Relaxed structures from a DFT study of the reaction Ge-Se + HF → Ge-F + H-Se of one molecule with one Ge-Se bond in amorphous GeSe2

They can include metastable forms, forms that only their symmetry keeps from distorting, and reference structures, such as a clean host or a free molecule. Many lattices were held, and may come from another functional. Learned potentials proposed many of the starting structures, and made any amorphous part.

A cell of the film after the gas was taken out (34 Ge and 68 Se atoms), relaxed in r2SCAN+rVV10:
102
Lattice="14.4688 0.1733 -0.3084 0.1747 14.6776 0.3222 -0.3135 0.3205 15.156" pbc="T T T"
Ge 10.221 3.667 0.081
Ge 1.528 3.227 0.341
Se 0.766 5.497 0.468
Se 4.166 7.54 0.561
Se 11.626 9.042 0.622
Ge 2.484 9.196 0.634
Se 6.385 12.478 0.581
Ge 14.404 0.9 0.881
Se 12.245 4.69 0.852
Ge 4.839 14.372 0.974
Ge 6.864 2.89 1.246
Se 8.245 9.93 1.569
Se 0.317 13.012 1.634
Se 10.36 13.065 1.583
Se 12.28 1.456 1.853
Se 9.137 2.807 1.994
Se 6.099 5.067 1.953
Se 5.698 1.138 2.284
Se 1.573 1.986 2.373
Ge 10.193 8.708 2.502
Se 1.425 9.484 2.739
Se 9.442 6.516 2.842
Ge 5.673 11.957 2.761
Se 3.755 13.287 2.904
Ge 11.601 5.526 2.967
Se 5.311 9.605 3.061
Ge 9.153 11.683 3.076
Se 13.35 7.101 3.227
Ge 11.646 14.198 3.236
Ge 3.257 9.626 4.228
Ge 6.181 4.602 4.287
Se 7.386 12.563 4.349
Se 10.461 10.135 4.369
Se 9.95 0.262 4.578
Se 13.177 13.016 4.602
Se 11.535 3.944 4.745
Se 7.372 2.615 4.829
Se 4.013 3.993 5.119
Se 2.663 11.558 5.473
Se 7.087 6.438 5.63
Ge 13.33 7.564 5.569
Se 3.489 7.745 5.629
Se 14.343 9.706 5.576
Ge 5.354 2.277 6.055
Ge 11.704 13.846 6.302
Se 4.754 14.728 6.251
Ge 10.619 5.315 6.477
Se 11.137 7.609 6.462
Ge 1.595 8.271 6.967
Se 8.32 5.235 7.172
Se 10.589 11.89 7.152
Se 0.386 6.249 7.327
Se 12.579 0.638 7.436
Ge 3.191 11.336 7.775
Se 5.57 11.532 7.925
Ge 10.476 1.843 8.025
Se 2.177 2.277 7.971
Se 11.798 4.127 8.25
Se 6.049 2.734 8.265
Se 1.807 13.199 8.328
Ge 3.494 14.866 8.276
Se 2.303 9.436 8.92
Se 3.837 5.809 8.981
Se 12.879 9.304 9.034
Ge 3.948 3.432 9.088
Ge 9.852 12.35 9.355
Se 8.168 14.013 9.698
Se 8.923 10.246 9.905
Ge 6.069 12.836 9.855
Se 9.871 6.965 10.234
Se 10.99 1.31 10.391
Se 4.557 14.56 10.391
Ge 11.169 5.009 10.509
Se 11.773 12.946 10.624
Ge 11.989 7.917 10.741
Ge 12.91 10.891 10.789
Se 7.814 3.606 10.91
Se 13.2 5.951 11.286
Se 3.76 3.159 11.435
Ge 3.812 5.53 11.36
Se 0.634 11.514 11.549
Ge 10.042 3.074 11.564
Se 5.833 11.635 11.89
Ge 8.043 10.861 12.027
Se 2.119 6.906 12.253
Se 11.93 9.524 12.479
Se 5.651 6.393 12.637
Ge 7.207 4.639 12.958
Se 8.039 8.89 13.344
Se 9.406 12.241 13.464
Se 10.494 2.25 13.732
Ge 0.583 11.293 13.896
Se 3.219 0.664 14.02
Se 6.491 2.71 14.093
Se 8.968 5.797 14.053
Se -0.249 2.145 14.246
Ge 2.525 6.248 14.542
Se 0.211 9.005 14.535
Se 13.359 12.937 14.498
Se 3.356 4.011 14.594
Ge 9.388 10.259 14.717
Se 2.758 11.588 14.755

A cell of the film after the reaction (1 F, 34 Ge, 1 H and 68 Se atoms), relaxed in r2SCAN+rVV10:
104
Lattice="14.4029 -0.4137 -0.1666 -0.4284 14.7986 0.2895 -0.1702 0.2859 14.8278" pbc="T T T"
Ge 10.843 6.096 0.005
Ge 5.527 6.894 0.33
Ge 13.05 9.357 0.325
Se 1.093 13.246 0.488
Se 5.277 4.511 0.583
Se 9.159 12.835 0.603
Se 12 11.436 0.737
Se 9.851 2.128 0.833
Se 8.645 5.462 0.804
Se 5.719 11.538 0.907
Ge 7.018 13.477 1.278
Se 12.557 5.158 1.35
Ge 3.411 8.218 2.022
Se 0.81 1.366 2.492
Se 13.765 8.742 2.486
Se 5.68 7.775 2.554
Se 1.87 6.582 2.756
Se 11.735 -0.26 2.943
Ge 5.103 4.333 2.946
Se 2.616 10.246 2.883
Se 7.567 -0.084 3.014
Ge 12.52 6.812 3.038
Ge 4.562 11.575 2.975
Se 4.63 1.985 3.172
Se 3.532 13.672 3.193
Se 7.176 4.738 4.042
Se 10.414 7.317 4.049
Ge 2.379 1.99 4.091
Ge 13.929 -0.244 4.152
Ge 3.302 5.441 4.204
Se -0.096 12.608 4.206
Se 6.129 11 4.668
Ge 10.538 -0.016 4.922
Se 13.689 6.153 5.021
Ge 1.996 13.247 5.01
Se 9.446 2.147 5.134
Se 11.395 3.541 5.106
Ge 6.822 13.216 5.134
Se 1.849 3.953 5.293
Ge 6.416 1.721 5.356
Se 2.358 0.515 5.932
Se 4.343 6.761 5.862
Ge 11.909 7.465 5.923
Se 12.28 9.808 5.927
Se 9.009 12.799 5.94
Ge 6.095 5.133 6.141
Se 12.289 0.321 6.652
Se 1.74 9.914 6.7
Se 5.4 14.329 6.657
Se 2.973 11.902 6.753
Se 5.351 3.094 7.081
Se 7.88 6.206 7.276
Ge 11.695 4.202 7.403
Ge -0.344 10.6 7.657
Se 13.899 3.535 8.017
Se 11.361 6.499 7.998
Se 0.004 12.913 8.142
Se 1.665 6.745 8.282
Se 5.129 8.95 8.284
Ge 10.908 0.961 8.609
Se 10.705 11.453 8.591
Ge 12.253 13.207 8.578
Se 10.078 3.177 8.801
Se 8.808 -0.072 8.881
Ge 6.708 7.292 9.02
Se 6.885 11.397 9.115
Ge 3.602 7.546 9.442
Se 13.376 9.209 9.538
Ge 8.894 12.489 9.764
Se 2.526 0.281 10.021
Se 12.6 0.054 10.051
Se 5.143 5.856 10.104
Ge 0.546 7.895 10.053
Se 8.588 8.106 10.228
Ge 14.056 3.987 10.36
H 11.519 3.268 10.954
Se 1.96 4.12 11.007
Ge 7.503 10.079 11.015
Se 13.516 6.118 11.204
Se 2.482 8.687 11.18
Se 5.807 14.533 11.276
Ge 2 1.877 11.651
Se 12.646 2.658 11.702
Se 9.007 11.652 11.996
Se 13.486 12.493 12.081
Ge 3.567 14.427 12.08
Se 9.625 0.653 12.193
F 0.435 1.481 12.365
Se 7.129 3.487 12.441
Se 5.743 9.43 12.455
Se 3.198 12.106 12.547
Ge 7.316 1.094 12.61
Se 10.501 5.184 12.808
Se 3.572 1.415 13.322
Ge 0.988 12.095 13.44
Se 7.056 7.689 13.576
Se 0.4 9.791 13.902
Ge 8.86 3.969 14.023
Ge 13.112 13.257 14.318
Se 10.793 8.702 14.446
Ge 10.275 0.445 14.455
Se 12.649 0.586 14.517
Se 3.335 8.238 14.493
Se 6.351 0.868 14.746

A cell of the film with the gas or its products, at a minimum along the reaction's path (1 F, 34 Ge, 1 H and 68 Se atoms), relaxed in r2SCAN+rVV10:
104
Lattice="14.85 -0.4396 0.6758 -0.4417 14.331 0.0771 0.707 0.0677 14.2996" pbc="T T T"
Ge 5.249 1.695 0.795
Se 3.028 2.878 0.803
Se 13.142 6.163 0.945
Se 6.817 3.918 1.031
Se 0.102 9.776 1.118
Se 10.261 3.311 1.593
Ge 12.791 8.39 1.646
Se 3.619 13.753 2.196
Se 8.611 9.941 2.27
Ge 12.137 4.565 2.4
Ge 13.11 1.169 2.576
Ge 5.526 12.012 2.595
Se 14.07 3.31 2.915
Se 6.244 7.338 2.877
Ge 8.741 7.457 2.938
Ge 6.137 5.021 2.995
F 5.201 1.971 3.137
Se 3.035 8.523 3.068
Se 10.842 0.848 3.282
Ge 0.728 8.999 3.25
H 4.604 2.729 3.356
Se 1.45 1.708 3.521
Se 14.676 -0.319 3.635
Se 6.756 13.95 3.621
Se 3.85 4.556 3.716
Se 11.669 8.928 3.67
Se 10.636 12.913 4.184
Se 7.655 3.939 4.485
Se 11.094 5.17 4.456
Se 14.665 6.486 4.662
Ge 12.403 7.064 4.941
Se 0.422 10.707 4.865
Ge 8.459 13.218 5.089
Se 4.112 11.799 5.216
Se 3.193 8.004 5.355
Se 8.118 7.723 5.618
Ge 0.856 2.107 5.814
Ge 4.139 3.898 5.997
Ge 2.464 10.203 5.98
Se 8.11 11.085 6.027
Ge 7.455 5.465 6.249
Se 5.038 1.81 6.463
Se 9.28 0.641 6.617
Se 13.357 2.107 6.59
Se 1.857 4.074 6.735
Se 1.1 14.3 6.685
Ge 5.895 11.325 6.784
Se 12.014 7.778 7.158
Se 5.304 5.577 7.271
Ge 9.696 7.376 7.428
Se 5.383 9.177 7.633
Se 9.124 5.116 7.9
Se 5.546 13.204 8.14
Se 2.087 11.029 8.175
Se 12.371 12.987 8.196
Se 0.843 7.369 8.381
Ge 7.996 0.046 8.519
Ge 13.004 0.974 8.64
Ge 4.955 2.668 8.834
Ge 1.368 0.344 8.913
Se 9.283 8.929 9.192
Ge 0.598 9.553 9.354
Se 7.19 1.944 9.649
Se 3.607 0.378 9.704
Se 11.099 1.921 9.674
Se 13.088 9.74 9.934
Ge 5.715 8.986 9.964
Se 14.718 1.617 10.18
Se 0.751 6.054 10.314
Ge 13.071 12.094 10.254
Se 8.577 12.997 10.283
Se 4.427 7.032 10.375
Se 7.685 7.707 10.37
Se 0.423 12.836 10.378
Se 5.421 11.13 10.882
Ge 10.632 0.094 11.152
Se 11.939 7.11 11.368
Ge 2.383 7.317 11.53
Se 1.443 9.503 11.596
Se 2.27 3.167 11.657
Se 9.041 4.27 11.857
Ge 3.188 1.016 11.999
Se 5.784 4.002 11.994
Se 11.932 13.072 12.079
Se 9.626 10.149 12.499
Ge 10.941 5.338 12.608
Se 5.382 0.261 12.665
Se 12.797 3.844 12.686
Ge 11.16 8.467 13.142
Ge 3.783 4.253 13.158
Ge 7.347 5.532 13.204
Ge 5.656 10.727 13.203
Se 9.929 0.941 13.284
Se 1.483 14.052 13.617
Se 2.747 6.381 13.705
Ge 11.871 2.141 14.036
Se 6.434 8.672 14.027
Se 12.724 9.869 14.234
Se 3.552 10.95 14.188
Se 7.266 12.261 14.162
Ge 3.614 13.304 14.328
Se 13.738 0.752 14.54
Se 10.248 6.735 14.49
Ge 8.329 10.075 14.479

A cell of the film with the gas or its products, at a minimum along the reaction's path (1 F, 34 Ge, 1 H and 68 Se atoms), relaxed in r2SCAN+rVV10:
104
Lattice="14.85 -0.4396 0.6758 -0.4417 14.331 0.0771 0.707 0.0677 14.2996" pbc="T T T"
Se 2.874 4.271 0.938
Se 0.155 9.912 0.949
Se 6.6 3.28 1.031
Se 13.368 6.182 0.959
Ge 4.265 2.263 1.416
Ge 12.869 8.44 1.495
Se 10.265 3.348 1.616
Se 8.477 9.692 2.191
Ge 12.206 4.6 2.324
Se 3.517 13.273 2.396
Ge 13.108 1.193 2.664
Se 14.137 3.312 2.746
Se 6.252 6.902 2.661
Ge 5.469 11.653 2.71
Ge 8.713 7.232 2.868
Se 3.084 8.577 2.877
Ge 6.192 4.59 2.981
Ge 0.789 9.121 3.08
Se 7.137 13.576 3.275
Se 11.676 8.953 3.484
Se 1.522 1.716 3.596
Se 14.684 -0.273 3.75
H 6.24 0.771 3.728
Se 10.948 1.056 3.67
F 5.611 1.507 3.791
Se 3.952 4.244 3.797
Se 7.859 3.748 4.438
Se 11.242 5.175 4.429
Se 14.729 6.658 4.632
Se 10.824 13.169 4.639
Se 0.569 10.883 4.659
Ge 12.44 7.163 4.827
Se 3.3 8.123 5.173
Ge 8.508 13.233 5.187
Se 4.285 11.929 5.264
Se 8.121 7.612 5.538
Ge 2.549 10.299 5.825
Ge 0.991 2.183 5.915
Ge 4.3 3.683 6.07
Ge 7.612 5.323 6.149
Se 8.207 11.148 6.238
Se 8.898 0.764 6.634
Se 13.514 2.278 6.722
Se 1.695 0.081 6.8
Se 5.132 1.656 6.794
Se 2.052 4.101 6.825
Ge 5.967 11.341 6.936
Se 11.966 7.942 7.017
Se 5.483 5.48 7.157
Ge 9.716 7.312 7.336
Se 5.449 9.112 7.475
Se 9.373 4.989 7.709
Se 2.113 10.988 8.049
Se 0.452 7.412 8.095
Se 12.487 13.155 8.222
Se 5.472 13.092 8.432
Ge 7.905 0.029 8.656
Ge 13.126 1.107 8.742
Ge 5.064 2.723 9.049
Ge 0.389 9.624 9.027
Ge 1.495 0.452 9.113
Se 9.119 8.643 9.221
Se 11.152 1.957 9.723
Se 3.874 6.943 9.656
Se 12.941 9.898 9.721
Ge 5.647 8.532 9.784
Se 7.262 1.912 9.892
Se 3.684 0.546 10.125
Se 0.426 6.133 10.065
Se 7.564 7.169 10.184
Se 8.691 12.943 10.225
Ge 13.128 12.198 10.265
Se 14.797 1.692 10.36
Se 0.49 12.853 10.419
Se 5.6 10.674 10.721
Ge 2.119 7.473 11.111
Ge 10.661 0.098 11.154
Se 1.151 9.599 11.268
Se 11.915 7.096 11.353
Se 2.277 3.603 11.699
Se 5.821 4.654 11.909
Se 9.055 4.274 11.974
Se 11.893 13.005 12.109
Ge 3.2 1.523 12.299
Se 9.333 9.836 12.476
Ge 11.03 5.292 12.632
Se 12.845 3.747 12.733
Ge 3.786 4.926 13.021
Ge 11.097 8.415 13.142
Ge 5.416 10.655 13.088
Se 3.3 11.704 13.157
Se 9.882 0.92 13.265
Se 5.39 1.132 13.251
Se 2.72 7.048 13.325
Ge 7.51 5.414 13.577
Se 2.008 0.342 13.973
Ge 11.813 2.095 14.085
Se 12.669 9.898 14.111
Se 5.985 8.613 14.151
Se 7.05 12.06 14.168
Ge 8.044 9.854 14.475
Ge 3.693 13.621 14.461
Se 10.506 6.633 14.594
Se 13.532 0.561 14.695

A cell of the film with the gas or its products, at a minimum along the reaction's path (1 F, 34 Ge, 1 H and 68 Se atoms), relaxed in r2SCAN+rVV10:
104
Lattice="14.85 -0.4396 0.6758 -0.4417 14.331 0.0771 0.707 0.0677 14.2996" pbc="T T T"
Se 7.031 3.099 0.722
Se 3.212 3.955 0.893
Se 13.444 6.206 0.953
Se 0.156 9.96 0.993
Ge 4.723 2.03 1.237
Ge 12.892 8.447 1.505
Se 10.398 3.382 1.572
Se 8.385 9.58 2.197
Ge 12.317 4.612 2.329
Se 3.445 13.234 2.416
Se 6.243 6.535 2.607
Ge 13.218 1.17 2.677
Ge 6.71 4.275 2.74
Ge 8.711 7.131 2.816
Ge 5.518 11.804 2.845
Se 14.21 3.318 2.871
Se 3.087 8.6 2.911
Ge 0.793 9.152 3.115
F 5.232 3.444 3.341
Se 10.95 0.93 3.425
Se 11.647 8.933 3.468
Se 1.523 1.866 3.718
Se 6.688 13.905 3.701
Se 14.8 -0.264 3.788
Se 2.99 4.703 4.128
Se 10.628 12.936 4.111
Se 8.165 3.537 4.434
Se 11.279 5.181 4.403
Se 14.724 6.673 4.618
Ge 12.438 7.172 4.828
Se 0.538 10.853 4.751
H 1.854 5.142 4.965
Ge 8.475 13.227 5.088
Se 3.276 8.072 5.193
Se 4.197 11.898 5.307
Se 8.075 7.456 5.461
Ge 2.529 10.234 5.892
Se 8.175 11.059 5.987
Ge 0.982 2.06 6.079
Ge 3.986 3.774 6.08
Ge 7.609 5.151 6.069
Se 5.095 1.747 6.381
Se 9.408 0.548 6.694
Se 13.495 2.129 6.797
Ge 6.008 11.314 6.846
Se 1.189 14.218 6.908
Se 11.911 7.909 7.013
Se 5.478 5.394 7.105
Ge 9.669 7.22 7.286
Se 5.518 9.087 7.438
Se 2.027 3.723 7.47
Se 9.319 4.91 7.706
Se 0.454 7.282 8.175
Se 2.158 10.835 8.152
Se 5.608 13.184 8.211
Se 12.448 13.021 8.309
Ge 8.069 0.015 8.578
Ge 13.097 0.972 8.811
Ge 5.069 2.639 8.768
Ge 1.479 0.277 9.149
Ge 0.419 9.488 9.126
Se 9.127 8.579 9.162
Se 7.295 1.963 9.63
Se 3.911 6.941 9.65
Se 12.981 9.787 9.74
Se 11.148 1.864 9.787
Ge 5.665 8.556 9.753
Se 3.713 0.393 10.026
Se 0.496 5.983 10.131
Se 7.551 7.158 10.161
Ge 13.125 12.075 10.343
Se 8.587 12.956 10.363
Se 14.761 1.495 10.451
Se 0.485 12.712 10.505
Se 5.63 10.704 10.675
Ge 10.673 0.018 11.235
Ge 2.183 7.327 11.184
Se 12.041 7.102 11.33
Se 1.153 9.428 11.384
Se 2.416 3.46 11.649
Se 9.217 4.281 11.739
Se 5.928 4.498 11.773
Ge 3.312 1.363 12.209
Se 11.896 12.908 12.181
Ge 11.154 5.266 12.547
Se 9.37 9.776 12.454
Se 12.964 3.722 12.684
Ge 3.951 4.722 12.992
Ge 5.456 10.601 13.044
Se 5.517 0.896 13.132
Ge 11.15 8.377 13.117
Se 3.309 11.558 13.196
Se 9.986 0.909 13.348
Ge 7.655 5.326 13.369
Se 2.836 6.816 13.375
Se 2.099 0.269 13.926
Se 6.015 8.527 14.049
Ge 11.948 2.092 14.075
Se 12.666 9.893 14.128
Se 7.085 11.993 14.131
Ge 8.047 9.776 14.435
Ge 3.735 13.496 14.449
Se 10.574 6.556 14.531
Se 13.743 0.638 14.66

A cell of the film after the gas was taken out (34 Ge and 68 Se atoms), relaxed in r2SCAN+rVV10:
102
Lattice="14.85 -0.4396 0.6758 -0.4417 14.331 0.0771 0.707 0.0677 14.2996" pbc="T T T"
Se 3.34 3.069 0.587
Se 7.134 3.932 1.095
Se 13.293 6.12 1.067
Se 0.1 9.762 1.181
Se 10.388 3.246 1.633
Ge 12.806 8.346 1.711
Se 4.587 0.038 1.937
Se 8.513 9.774 2.306
Ge 12.258 4.491 2.461
Ge 5.586 12.349 2.545
Ge 13.167 1.08 2.563
Se 14.186 3.202 2.908
Se 6.116 7.141 2.949
Ge 6.096 4.804 3.027
Ge 8.603 7.296 2.986
Se 2.997 8.45 3.135
Se 10.917 0.821 3.332
Ge 0.705 8.971 3.317
Se 7.408 -0.181 3.512
Se 1.516 1.514 3.469
Se 3.865 4.127 3.533
Se 14.255 13.862 3.649
Se 11.613 8.834 3.704
Se 10.704 12.922 4.338
Se 7.666 3.81 4.534
Se 11.149 5.05 4.495
Se 14.647 6.477 4.789
Se 0.408 10.73 4.88
Ge 12.367 7 5.002
Se 4.093 11.822 5.223
Ge 8.495 13.26 5.157
Se 3.167 8.033 5.44
Ge 0.817 2.001 5.723
Se 8.043 7.641 5.651
Ge 4.111 3.723 5.845
Ge 2.448 10.25 6.006
Se 8.056 11.097 5.991
Ge 7.38 5.37 6.244
Se 5.03 1.68 6.454
Se 13.313 2.029 6.51
Se 1.84 3.956 6.621
Se 9.31 0.628 6.741
Se 1.001 14.202 6.66
Ge 5.861 11.345 6.797
Se 5.179 5.495 7.108
Se 11.923 7.67 7.225
Ge 9.605 7.264 7.473
Se 5.373 9.195 7.663
Se 9.011 5.01 7.928
Se 2.064 11.063 8.206
Se 12.286 12.976 8.25
Se 5.525 13.18 8.212
Se 0.732 7.424 8.356
Ge 7.952 0.056 8.591
Ge 12.941 0.975 8.608
Ge 4.908 2.659 8.747
Ge 1.271 0.342 8.869
Se 9.22 8.758 9.293
Ge 0.528 9.611 9.338
Se 3.517 0.403 9.606
Se 11.054 1.917 9.697
Se 7.118 1.975 9.674
Se 13.024 9.768 9.926
Ge 5.615 8.965 10.006
Se 14.654 1.638 10.134
Se 4.217 7.034 10.181
Se 0.637 6.086 10.279
Ge 13.007 12.109 10.312
Se 7.523 7.585 10.387
Se 0.358 12.893 10.427
Se 8.484 13.017 10.381
Se 5.215 11.077 10.987
Ge 10.586 0.094 11.186
Se 2.447 3.33 11.403
Se 12.04 7.101 11.452
Ge 2.266 7.383 11.457
Se 1.34 9.553 11.59
Ge 3.272 1.134 11.887
Se 9.109 4.381 11.918
Se 5.902 4.353 12.033
Se 11.813 13.003 12.141
Se 5.429 0.143 12.343
Se 9.53 9.924 12.553
Se 12.902 3.753 12.696
Ge 11.101 5.295 12.67
Ge 3.748 4.488 13.035
Ge 11.186 8.398 13.237
Se 9.916 0.998 13.305
Ge 5.524 10.781 13.323
Ge 7.654 5.739 13.437
Se 2.081 0.1 13.65
Se 2.702 6.553 13.642
Ge 6.29 2.498 13.925
Ge 11.925 2.08 14.05
Se 6.206 8.671 14.109
Se 7.33 12.183 14.131
Se 12.706 9.844 14.32
Ge 3.81 13.66 14.366
Se 13.74 0.633 14.535
Ge 8.215 9.941 14.526
Se 3.55 11.308 14.469
Se 10.46 6.607 14.631
